r2SCAN predicts that the 24 In atoms in indium zinc oxide (amorphous, 1 In per 2 Zn) (defect-free, quenched sample 4) (remark: such values missed their lab check, which had only other elements; a learned potential made the glass) has an absolute indium-115 quadrupolar coupling C_Q averaged over all indium atoms of 182 MHz, an average absolute nuclear quadrupole coupling constant (C_Q) of ¹¹⁵In for the 14 sites with 5-fold oxygen coordination of 171 MHz and an average absolute nuclear quadrupole coupling constant (C_Q) of ¹¹⁵In for the 10 sites with 6-fold oxygen coordination of 197 MHz.